Computed values

| Formula | Space group | Theory | Calculated minimum direct energy gap [eV] |
|---|---|---|---|
| orthorhombic NaCuO₂ | No. 58 | r²SCAN+U | 1.89 |
| PbGaF7 | P21 | HSE | 3.57 |